DFT results

With ωB97M-V/SMD//B3LYP-D4 with no outer waters, we obtain for aqueous [In(C2H4NO2)(H2O)4]²⁺ (octahedral, singlet, ligand bound by 1 O on N and 1 carbonyl O, protonated at amide N; ligand, in any protonation state: acetohydroxamate) a Wiberg bond order from In to the ligand's O on N of 0.46, a Wiberg bond order from In to the ligand's carbonyl O of 0.37, a lowest Wiberg index between indium and an aqua ligand of 0.29 and a largest Wiberg index between indium and any aqua ligand of 0.32.